Computed values

1. N(CH3)2 adsorbed on Ru/Si-terminated CsCl-type RuSi(110) precovered with 6.2 C per nm², 0.97 nm² cell: optB88-vdW//rev-vdW-DF2 (remark: the same calculation in rev-vdW-DF2 missed its lab check on clean surfaces; the surface itself rearranges; may include a further rebuilding of the surface) formation energy (against CH4(g), NH3(g) and H2(g)) 0.24 eV, change in adsorption energy from the clean surface (positive if weaker) -1.15 eV
2. anatase TiO2 co-doped with 1 Gd on Ti and 1 F on O sites per 16 formula units, lowest arrangement found, stress-free, space group Pm, the ideal anatase cell's axes a ≤ b: PBEsol on r2SCAN+rVV10 geometries (remark: not checked against measurements; functionals give different space groups) mean Born effective charge of Ti along a 6.29 e, mean Born effective charge of Ti along b 6.39 e, mean Born effective charge of Ti along c 5.59 e, mean Born effective charge of Gd along a 3.73 e, mean Born effective charge of Gd along b 4.63 e, mean Born effective charge of Gd along c 4.29 e
3. reaction AlH3(N(CH3)3)* → AlH2(N(CH3)3)* + H* on Mo(110) precovered with 2.9 (CH3)3CN per nm², 1.75 nm² cell: rev-vdW-DF2 (remark: this method missed its lab check on clean surfaces' barriers; it may split as it lands) activation barrier from the adsorbed reactant 0.19 eV
4. amorphous Ga-Zn oxide (Ga:Zn = 1:1), Ga atom (neighbours O at 1.81, 1.88, 1.92, 2.04 and 2.08 Å; nearest metal Ga at 2.88 Å; 4.88 Å from the defect) at an O vacancy (charge +1; the missing O was bonded to 2 Ga and 1 Zn; nearest metals Ga at 1.6 Å, Ga at 2.0 Å, Zn at 2.4 Å, Zn at 3.1 Å and Zn at 3.2 Å): HSE06 on r2SCAN geometries (remark: not checked against measurements; a learned potential made the glass; this method's Ga and In couplings were 30 to 70% too small in two measured radicals; the isotropic part lacks core polarization; this form is never the stable one in HSE06) isotropic ⁶⁹Ga hyperfine coupling 35.2 MHz, principal ⁶⁹Ga hyperfine value (smallest in size) 32.0 MHz, principal ⁶⁹Ga hyperfine value (middle in size) 32.5 MHz, principal ⁶⁹Ga hyperfine value (largest in size) 41.0 MHz
5. a-Ga-Zn-O (cation ratio Ga:Zn = 1:2), O atom (bonded to 3 Ga at 1.84 to 2.03 Å), defect-free, quenched sample 4: HSE06 on r2SCAN geometries (remark: such values missed their lab check; a learned potential made the glass) quadrupole coupling C_Q of ¹⁷O 5.02 MHz
6. gaseous NbCl5(NHMe2), name: pentachloro(dimethylamine)niobium: G0W0@ωB97X-D3(BJ)//ωB97X-D3(BJ) (remark: not checked against measurements) binding energy of occupied level 1 (counted from the highest, with levels of like energy grouped) 10.6 eV, binding energy of occupied level 2 (counted from the highest, with levels of like energy grouped) 11.2 eV, binding energy of occupied level 3 (counted from the highest, with levels of like energy grouped) 11.2 eV, binding energy of occupied level 4 (counted from the highest, with levels of like energy grouped) 12.2 eV, binding energy of occupied level 5 (counted from the highest, with levels of like energy grouped) 12.5 eV, binding energy of occupied level 6 (counted from the highest, with levels of like energy grouped) 13.1 eV
7. ZrC [#225], migration of the Ir interstitial: r²SCAN Bader charge of Ir (at the transition state) -0.44 e, magnetic moment of Ir (at the transition state) 0 μB, relaxation volume (at the transition state) 25.7 Å³, shortest Ir-C distance (at the transition state) 1.95 Å, shortest Ir-Zr distance (at the transition state) 2.20 Å
8. gaseous TiCl3(NMe2), name: trichloro(dimethylamido)titanium: binary-encounter-Bethe (BEB) theory on G0W0 levels//ωB97X-D3(BJ) (remark: not checked against measurements) peak total electron-impact ionization cross section 21.9 Å², electron energy at the peak of the ionization cross section 72 eV
9. wurtzite GaN [P63mc], Ca on Ga's site next to P on N's site, net spin 0 μB at charge +1 and 1 μB at charge 0, in a metastable form at charge 0: HSE06 + one-dimensional multiphonon theory (remark: a lower electronic state was found; the carrier changes its orbital on the way; one vibration describes it poorly; such values missed their lab check badly, and real capture can be far faster) direct multiphonon capture cross-section at 300 K (hole capture at charge 0) 3.9e-17 cm², direct multiphonon capture cross-section at 150 K (hole capture at charge 0) 1e-19 cm², direct multiphonon capture cross-section at 450 K (hole capture at charge 0) 3.1e-16 cm², direct multiphonon capture coefficient at 300 K (hole capture at charge 0) 4e-10 cm³/s, activation energy of the capture cross-section near 300 K (hole capture at charge 0) 0.16 eV
10. reaction SiCH3* → CH3* + Si* on Sc/Si-terminated ScSi(010) (axes c < a < b): r2SCAN+rVV10//rev-vdW-DF2 (remark: not checked against measurements) reaction energy (each species adsorbed separately) -0.42 eV
11. a-In-Ga-O (cation ratio In:Ga = 2:1), O atom (bonded to 3 In; 3.80 Å from the defect) at two interstitial H from a split H2 (charge 0; as one H on metal and a hydroxyl; the metals nearest to either H are In at 1.7 Å, Ga at 2.5 Å, In at 2.7 Å, In at 2.8 Å and In at 3.0 Å): r²SCAN (remark: such values missed their lab check; a learned potential made the glass) quadrupole coupling C_Q of ¹⁷O 2.74 MHz, field-gradient asymmetry η 0.64
12. GaP, (N_{P} + Te_{P}) complex, charge +1, Cs symmetry, local vibrational mode: the highest of 3, mainly a stretch of Ga-N: HSE06 at r2SCAN's lattice harmonic wavenumber (64-site cell, one k-point) 520 cm-1
13. monoclinic ZrO2, (C_{O} + Ta_{Zr}) complex, charge 0, spin 1/2, on the O site with 4 Zr at a mean 2.21 Å, about C1 symmetry, nucleus: Ta with 6 O at 1.95 to 2.28 Å and 1 C at 2.04 Å, part of the defect, 2.04 Å from the atom with the most spin: r2SCAN on HSE06 geometries (remark: transition-metal guests' couplings missed their lab check; this charge is never the stable one; the isotropic part lacks core polarization; in a test radical the isotropic part was over 25% off the all-electron value) axial ¹⁸¹Ta hyperfine coupling b (A∥ = a + 2b) 3.03 MHz
14. GaAs, (O_{As} + Si_{Ga}) complex, charge +1, spin 1/2, about C1 symmetry, nucleus: O with 1 Si at 1.62 Å and 1 Ga at 1.98 Å, part of the defect, 3.08 Å from the atom with the most spin: r2SCAN on HSE06 geometries (remark: this charge is never the stable one) quadrupole coupling eQVzz/h of ¹⁷O -5.60 MHz, net spin on the atom (in its Voronoi cell) 0.072 electrons
15. fluorinated monoclinic HfO2(001), with 7.6 bridging F per nm², surface Hf atom (bonded to 4 O, 2 F and H; 1.1 Å below the adsorbate-free surface's top heavy atom) beside intact adsorbed SiH4, coverage 0.95 per nm²: HSE06 ΔSCF on r2SCAN+rVV10 geometries (remark: its lab check passed, but had no case like this; one of several forms of this termination; the surface is metastable, as it has a lower form; less sure for a transition metal in a compound) core-level Hf 4f7/2 binding-energy shift (relative to the substrate's own line) 0.14 eV
16. gaseous AsO, name: arsenic monoxide: binary-encounter-Bethe (BEB) theory on G0W0 levels//ωB97X-D3(BJ) (remark: not checked against measurements) electron-impact ionization rate coefficient (Maxwellian electrons, kT = 2 eV) 2.3e-16 m³/s, electron-impact ionization rate coefficient (Maxwellian electrons, kT = 3 eV) 1.5e-15 m³/s, electron-impact ionization rate coefficient (Maxwellian electrons, kT = 5 eV) 8.6e-15 m³/s, electron-impact ionization rate coefficient (Maxwellian electrons, kT = 10 eV) 4e-14 m³/s